{"compound": "silicon–nickel neutral-atom pair in isolation", "system": "lowest electronic state found, the interaction energy over the bare nuclei's repulsion", "method": "scalar-relativistic r²SCAN", "remark": "not checked against measurements", "screening function Φ(R = 1.1 Å)": 0.00592, "screening function Φ(R = 1.2 Å)": 0.00383, "screening function Φ(R = 1.3 Å)": 0.00237, "screening function Φ(R = 1.4 Å)": 0.00126, "screening function Φ(R = 1.5 Å)": 0.000439, "screening function Φ(R = 1.6 Å)": -0.000151}
{"compound": "InGaZnO₄ quenched into the amorphous state at 270 K ps⁻¹", "system": "O atom (bonded to 1 Ga and 2 Zn; to 1 In, 1 Ga and 2 Zn without the defect; 2.60 Å from the defect) at an O vacancy holding one H (charge +1; as H on metal; the missing O was bonded to 1 In, 1 Ga and 2 Zn; nearest metals Ga at 1.9 Å, Zn at 2.4 Å, Zn at 2.5 Å, In at 2.8 Å and Ga at 3.3 Å)", "method": "r2SCAN meta-GGA", "remark": "such values missed their lab check; a learned potential made the glass", "¹⁷O QCC (C_Q) [MHz]": 2.63, "electric field gradient asymmetry parameter": 0.54}
{"compound": "vacancy on an outer site of N in free-standing monolayer WSi2N4", "method": "rev-vdW-DF2", "remark": "such values missed their lab check", "(+1/0) CTL above the VBM [eV]": 0.01, "(+1/0) CTL below the CBM [eV]": 2.07, "(+1/0) charge transition level relative to the vacuum level [eV]": -5.34, "(0/−1) CTL above the VBM [eV]": 0.87, "(0/−1) CTL below the CBM [eV]": 1.21, "(0/-1) charge transition level relative to the vacuum level [eV]": -4.48}
{"compound": "hydroxylated α-quartz SiO₂(0001) (9.7 geminal silanols/nm²)", "system": "etch step (*O)Si(OH)3 + H2O(g) + NH3(g) → *OH + NH3(g) + Si(OH)4(g) (H2O breaking the last Si-O back bond, with NH3 as the proton's relay; once the site has reacted with 1 H2O), 1.44 nm² cell", "method": "r²SCAN+rVV10", "energy of the highest occupied state of the initial slab, referenced to vacuum [eV]": -7.94, "energy of the lowest unoccupied state of the initial slab, referenced to vacuum [eV]": -1.64}
{"compound": "β-ZrF4(-111)", "system": "ligand transfer F* + BCl3 → Cl* + BFCl2, which hands Cl to a top Zr atom (originally bonded to 6 F), 1.80 nm² cell", "method": "r²SCAN+rVV10", "equilibrium length of the newly formed Cl-Zr bond in the optimized product structure [angstrom]": 2.33}
{"compound": "Mo(CH3C(CH2)(CH3)N)((CH3)3CN)(N(CH3)2)2 adsorbed on Mo(110)", "method": "optB88-vdW//rev-vdW-DF2", "remark": "the same calculation in rev-vdW-DF2 missed its lab check; some starts fell apart, so it may be short-lived", "ΔE_form (ref. Mo(s), CH₄(g), NH₃(g), H₂(g)) [eV]": 5.87}
{"compound": "m-ZrO₂ (100) slab in vacuum (P21/c, 6 cation layers)", "system": "with 1 × (O replaced by NH) on each face per 28 Å² cell", "method": "r²SCAN on r²SCAN+rVV10 geometries", "remark": "not checked against measurements", "surface energy γ (mean of both faces, relative to the crystal and free NH3 and H2O at 0 K) [J/m²]": 2.44, "energy with respect to the bulk monoclinic (P21/c) phase and isolated NH₃ and H₂O molecules at 0 K [meV per cation]": 702.3, "total-energy change per substitution of NH for O on the bare film, with uptake of NH₃ and release of H₂O (negative when energetically favoured) [eV]": 1.222}
{"compound": "anatase-phase TiO₂", "system": "(112) film at +3% biaxial strain, space group C2/c, the ideal anatase cell's axes a ≤ b, single domain at 0 K and fixed strain", "method": "DFT-LDA", "remark": "the same calculation in r2SCAN+rVV10 missed its lab check", "minimum eigenvalue of the total (electronic + ionic) dielectric tensor": 28.2, "second-largest principal static dielectric constant": 57.0, "maximum principal static relative permittivity": 65.7}
{"compound": "Si(100)-(2×1) with two H per dimer, one on each dimer atom", "system": "reaction pyridine → C5H5N* (in which the surface's Si-Si bond parts), 1.18 nm² cell, gas at 10 Pa", "method": "transition-state theory on r²SCAN+rVV10", "remark": "this method missed its lab check on sticking probabilities", "Arrhenius activation energy Ea with the adsorbed state as initial state, T = 250 °C [eV]": 0.91, "log₁₀ of the Arrhenius prefactor for the surface reaction starting from the adsorbed state, in s⁻¹, at 250 °C": 11.5, "log10[k(250 °C)/s⁻¹] for the adsorbed precursor state reacting": 2.8, "log10 of the reverse rate constant in s⁻¹ at 250 °C": 6.3, "log10 of the site-normalised forward rate (s⁻¹) at 250 °C, reverse step neglected": -6.7}
{"compound": "reaction AlCpCl* → AlCl* + (Cp)* on Al/Ni-terminated NiAl(110)", "method": "harmonic transition-state theory on optB88-vdW//rev-vdW-DF2", "remark": "the same calculation in rev-vdW-DF2 missed its lab check on barriers", "log10 of the forward rate constant in s⁻¹ at 200 °C": 6.9, "log10 of the forward rate constant in s⁻¹ at 300 °C": 7.8, "log10 of the forward rate constant in s⁻¹ at 400 °C": 8.4, "log10 of the backward rate constant in site⁻¹ s⁻¹ at 300 °C and unit coverages": 11.2}
{"compound": "reaction Ru(C2H5)Cp(CO)2* → Ru(C2H5)(CO)2* + (Cp)* on Ru(0001) precovered with 7.5 NH per nm²", "system": "1.59 nm² cell", "method": "harmonic transition-state theory on rev-vdW-DF2", "remark": "this method missed its lab check on clean surfaces' barriers; may be too fast, as any rise to the separated fragments isn't counted", "log10 of the forward rate constant in s⁻¹ at 200 °C": -2.8, "log10 of the forward rate constant in s⁻¹ at 300 °C": 0.3, "log10 of the forward rate constant in s⁻¹ at 400 °C": 2.5, "log10(sr) at 300 °C, with sr the reactive sticking coefficient without blocking by the layer": -2.9}
{"compound": "V_O with 2 N substituting for 2 adjacent O, near the amorphous Al₂O₃/amorphous InGaZn₄O₇ interface", "system": "0.1 Å into the amorphous Al2O3 from interface 1", "method": "HSE06 hybrid DFT", "remark": "one site in one model; one charge is only metastable; the defect moves or rebonds away from this site; includes a wider rearrangement of the stack; this method missed its lab check", "thermodynamic transition level ε(+2/+1) relative to the valence band maximum of amorphous InGaZn₄O₇ [eV]": 2.56}
{"compound": "wurtzite GaN with 16.7% Ca and 16.7% Hf on the cation sublattice", "system": "stress-free, one quasi-random Ga32Ca8Hf8N48 cell, lowest unconstrained path found for polarization reversal in 48 formula units", "method": "r2SCAN meta-GGA", "remark": "not checked against measurements", "polarization switching barrier [meV per formula unit]": 66.5}
{"compound": "gaseous ReI2", "system": "name: rhenium diiodide", "method": "ωB97M-V//ωB97X-D3(BJ)", "remark": "not checked against measurements; probably a little low, as the bonds to iodine come out too short", "electron affinity (vertical) [eV]": 2.55, "negative-ion vertical detachment energy [eV]": 2.57}
{"compound": "free-standing (111) slab of cubic (Fm-3m) HfO₂ with 4 cation layers", "system": "bare, held to its symmetry", "method": "r²SCAN+rVV10", "remark": "not checked against measurements; keeps its phase only while its symmetry is held", "mean effective coordination number CN_eff for cation plane 1 from the top surface and its counterpart from the bottom surface": 7.0, "mean effective coordination number CN_eff for cation plane 2 from the top surface and its counterpart from the bottom surface": 8.0}
{"compound": "Ga-Zn-O in the amorphous phase (Ga:Zn at. ratio 5:1)", "system": "O atom (neighbours Ga at 1.83 Å (which has 4 O), Ga at 1.90 Å (3 O), Zn at 1.99 Å (4 O); 3.01 Å from the defect) at an O vacancy (charge 0; the missing O was bonded to 2 Ga and 1 Zn; nearest metals Ga at 1.6 Å, Ga at 1.8 Å, Zn at 2.5 Å, Ga at 3.0 Å and Ga at 3.3 Å)", "method": "r²SCAN ΔSCF", "remark": "not checked against measurements; a learned potential made the glass", "O 1s BE shift vs. mean O BE of the defect-free film [eV]": -0.58}
{"compound": "Cr-doped, O-deficient tetragonal Hf₀.₅Zr₀.₅O₂ (P42/nmc) with Cr on 6.25% of cation sites and compensating vacancies on 1.56% of O sites", "system": "stress-free, one quasi-random Hf15Zr15Cr2O63 cell", "method": "HSE06 on r²SCAN+rVV10 geometries", "remark": "the same calculation in r2SCAN+rVV10 missed its lab check; the tetragonal cell is distorted, and is tetragonal only on average", "total energy relative to the ferroelectric orthorhombic phase (Pca21) [meV per formula unit]": 38.3}
{"compound": "am-Ga₂O₃", "system": "O atom (neighbours Ga at 1.87 Å (which has 4 O), Ga at 1.88 Å (5 O), Ga at 1.89 Å (4 O); 2.4 Å from the defect) at an O vacancy (charge 0; the missing O was bonded to 4 Ga; nearest metals Ga at 1.5 Å, Ga at 1.8 Å, Ga at 2.3 Å, Ga at 2.3 Å and Ga at 3.4 Å)", "method": "HSE06 on r²SCAN geometries", "remark": "such values missed their lab check; a learned potential made the glass", "¹⁷O QCC (C_Q) [MHz]": 7.45, "electric field gradient asymmetry parameter": 0.12}
{"compound": "Si-O scission by HF with HOAc (aqueous, SiO₂ modeled as the cluster Si(OH)₃-OSiH₃)", "system": "3 further explicit waters, etchant at 1 mol/L, its parts already together, associative path", "method": "r²SCAN-D4/SMD//B3LYP-D4", "remark": "this method missed its lab check; a structure keeps a stray imaginary mode", "free energy of intermediate 2 (an adduct) with respect to the isolated reactants at 25 °C [kJ mol⁻¹]": 14.2}
{"compound": "a shorted capacitor of polar (Pca21) Hf0.5Zr0.5O2 (001) between W(110) electrodes", "system": "8 cation planes thick, ordered alloy, bcc W strained to fit the film, abrupt single-domain model, polarization counted from cubic fluorite, with 1/2 O removed for each outermost cation at its top interface, at the top electrode", "method": "spin-polarized r²SCAN+rVV10 on geometries relaxed without spin", "remark": "the same calculation in r2SCAN+rVV10 missed its lab check; includes any change in the interface's bonding", "change in electron Schottky barrier height on polarization reversal (P away from minus toward the electrode) [eV]": 0.55}
{"compound": "amorphous MoO₃, OH coverage 4.1 nm⁻² (native MoOx model)", "system": "HfCl4 adsorbed on a full inhibitor layer of butylphosphonic acid (bound by BuPO3H2 + OH* → PC4H10O3* + H2O; 3.4 per nm²), 1.46 nm² cell, gas at 10 Pa", "method": "transition-state theory on optB88-vdW//r²SCAN+rVV10", "remark": "not checked against measurements; a structure isn't fully relaxed; one patch of a glass that a learned potential made; with estimated vibrations", "log10(θ) at adsorption-desorption equilibrium for the intact molecule, 250 °C, reactions ignored": -1.1}
{"compound": "the gas-phase dissociative electron attachment e⁻ + VOBr3 → VBr3⁻ + O", "method": "PBE0-D3(BJ)//ωB97X-D3(BJ)", "remark": "not checked against measurements", "thermochemical threshold at 0 K [eV]": 2.16}
{"compound": "N2H4 adsorbed on amorphous Si3N4 with 4.3 NH2 and 4.3 NH per nm²", "system": "coverage 0.86 per nm², intact", "method": "r²SCAN+rVV10", "remark": "one small patch, and a learned potential made the glass; the surface is metastable, as it has a lower form", "Bader charge on the adsorbate (net, positive for electron loss) [e]": -0.02, "vacuum energy level shift on adsorption [eV]": -0.22}
{"compound": "gas-phase ion-pair formation e⁻ + Si(CH2tBu)F3 → SiF3⁻ + CH2tBu⁺ (rearranged) + e⁻", "method": "r²SCAN-D4//ωB97X-D3(BJ)", "remark": "not checked against measurements", "thermochemical threshold at 0 K [eV]": 8.21}
{"compound": "AlN", "system": "Hf interstitial migration, path: the lowest for long-range travel within one plane, charge +2", "method": "r2SCAN meta-GGA", "remark": "a rival form or path lies close; not checked against measurements", "lowest eigenvalue of the saddle-point elastic dipole tensor relative to the orientation-averaged ground state (positive for lattice expansion) [eV]": -8.6, "second-largest eigenvalue of the migration dipole tensor P_sad − ⟨Pgs⟩, ground state averaged over its orientations, positive sign for dilation [eV]": 0.4, "max. principal value of the migration dipole tensor, transition state minus orientational average of the ground state (> 0 for expansion) [eV]": 8.6}
{"compound": "boron–xenon neutral-atom pair in isolation", "system": "lowest electronic state found, head-on collision, by centre-of-mass energy", "method": "scalar-relativistic Hartree-Fock", "remark": "not checked against measurements", "distance of closest approach at 1 eV [angstrom]": 2.411, "distance of closest approach at 3 eV [angstrom]": 1.938, "distance of closest approach at 10 eV [angstrom]": 1.514, "distance of closest approach at 30 eV [angstrom]": 1.225, "distance of closest approach at 100 eV [angstrom]": 0.904, "distance of closest approach at 300 eV [angstrom]": 0.642}
{"compound": "wurtzite GaN with 4.17% Mg and 4.17% Hf on the cation sublattice", "system": "stress-free, one quasi-random Ga44Mg2Hf2N48 cell", "method": "DFT-LDA", "remark": "not checked against measurements", "static dielectric tensor component ε11 = ε22 at constant strain (3 ∥ c)": 9.87, "static k value along c at fixed strain": 11.11}
{"compound": "orthorhombic Hf0.5Zr0.5O2(100) on amorphous SiO2", "system": "O atom (bonded to 2 Si at 1.67 to 1.70 Å, 1 Zr at 2.48 Å and 1 Hf at 2.53 Å; 0.3 Å into the amorphous SiO2 from the interface) in a stack", "method": "r²SCAN ΔSCF on HSE06 geometries", "remark": "atoms' shifts narrowly missed their lab check; one small model of the interface; the alloy is an ordered stand-in; includes this model's interface dipole", "O 1s BE shift (vs. mean line inside orthorhombic Hf₀.₅Zr₀.₅O₂) [eV]": 2.57}
{"compound": "an isolated pair of neutral H and Ru atoms", "system": "lowest electronic state found, relative to the separate atoms", "method": "scalar-relativistic LDA", "remark": "not checked against measurements", "E_int at R = 1.2 Å [eV]": -1.572, "E_int at R = 1.3 Å [eV]": -2.646}
{"compound": "an uncharged 180° domain wall in an NbOI2-type monolayer of NbOBr2", "system": "at +4% strain along the metal-oxygen chain axis with the other axis held, started between two pairs of chains, two walls per 2 cells", "method": "DFT (PBEsol)", "remark": "not checked against measurements; the wall may be at a saddle, and functionals differ widely", "wall line energy γDW (negative values indicate a preference for stripes) [meV/Å]": 1.15, "polar displacement ratio u_max/u0 (peak between walls over uniform layer)": 1}
{"compound": "the reaction SiCl3I* → SiCl2I* + Cl* on Si-terminated C54-TiSi2(111)", "method": "harmonic transition-state theory on RPBE//rev-vdW-DF2", "remark": "the reactant is unbound in this method, so this means little", "log10 of the forward rate constant in s⁻¹ at 200 °C": 4.1, "log10 of the forward rate constant in s⁻¹ at 300 °C": 5.5, "log10 of the forward rate constant in s⁻¹ at 400 °C": 6.6}
{"compound": "single Co adatom supported on a WSe₂ monolayer sheet", "method": "HSE06+D3(BJ)//r²SCAN+rVV10", "remark": "the same calculation in r2SCAN+rVV10 missed its lab check on metal adatoms", "adatom adsorption energy E_ads (gas-phase atom as zero, negative if bound) [eV]": -0.873}